First-principles data

| Crystal | Space group | System | Method | Remark | Result |
|---|---|---|---|---|---|
| hexagonal B₄Ir₃Sc | P6₃/m | geometry optimized at the r²SCAN level | HSE06 | - | a-axis ρ₀λ figure of merit in the constant-mean-free-path approximation 69.6 ×10⁻¹⁶ Ω m²; resistivity–mean free path product for transport along c, constant-λ approximation 48.9 ×10⁻¹⁶ Ω m²; product of bulk resistivity and electron mean free path ρ0λ (constant λ, conductivity averaged over directions) 61.0 ×10⁻¹⁶ Ω m² |
| gas-phase dissociation InCl(NMe3) → InCl + NMe3 | - | - | PBE0-D3(BJ)//ωB97X-D3(BJ) | not checked against measurements | bond dissociation energy (BDE) at 0 K 0.59 eV |
| argutite (germanium dioxide) | - | In replacing Ge, q = -1, without phonon-carrier scattering, orientational average | HSE06 (partly with r²SCAN force constants) + T-matrix and Boltzmann transport | the same calculation in r2SCAN missed its lab check on dopants that give free carriers; the defect's scattering is probably a little low | lattice thermal conductivity κL (300 K, 1e17 defects/cm³) 52.4 W/(m·K); phononic thermal conductivity at room temperature with 1 × 10¹⁸ defects per cubic centimeter 52.2 W/(m·K); κL at room temperature with 1 × 10¹⁹ defects/cm³ 50.6 W/(m·K); lattice contribution to the thermal conductivity at room temperature with 1 × 10²⁰ defects per cm³ 41.6 W/(m·K); lattice thermal conductivity at room temperature for a defect concentration of 1 × 10²¹ cm⁻³ 22.6 W/(m·K) |
| the (023) twin boundary in C54 TiSi2 | - | with a the shortest axis and c the longest | r2SCAN | - | minimum Si–Si separation 2.31 Å; smallest distance between an silicon atom and any titanium atom 2.44 Å; minimum Ti–Ti separation 3.00 Å |
| bond scission in Mo(NH₂)(CO)₂* to give Mo(NH₂)(CO)* and CO* on a β-Mo₂N(001) slab terminated by Mo and N atoms | - | - | rev-vdW-DF2 | this method puts whole depositions too far uphill; the surface itself rearranges | energy of reaction with all species adsorbed separately 0.45 eV |
| methylated amorphous SiO₂ with 2.8 × 10¹⁴ Si-CH₃/cm² and 1.4 × 10¹⁴ OH/cm² (SiOCH model) | - | reaction O-H* + BuCCH → O-(BuCCH·H)* (BuCCH = 1-hexyne), in-plane cell area 1.45 nm² | HSE06-D3(BJ)//r²SCAN+rVV10 | r2SCAN+rVV10 missed its lab check on barriers; one patch of a glass that a learned potential made; the slab may have a lower form | activation barrier from the adsorbed state 2.19 eV; transition-state energy referenced to the reactants at infinite separation 1.32 eV |
| clean Ir(111) surface | - | N atom (in H3N2; bonded to H and N, and to 2 Ir of the surface) of the adsorbed product of the step N2H4 → NHNH2* + H* (N2H4 dissociates at a bond to H), adsorbed at an areal density of 0.98/nm² | RPBE ΔSCF on r²SCAN+rVV10 geometries | the product may have lower forms | BE(N 1s) relative to the Fermi edge with single-line experimental calibration 399.70 eV |
| monoclinic hafnium oxide | P2₁/c | Lu replacing Hf, μ_tot(q = 0) = 1 μB, μ_tot(q = -1) = 0 μB | HISS | the same atoms are lower as another defect | mass-weighted lattice relaxation ΔQ between the 0 and -1 charge states 3.41 amu^½ Å; maximum atomic displacement between charge states 0 and -1 0.17 Å |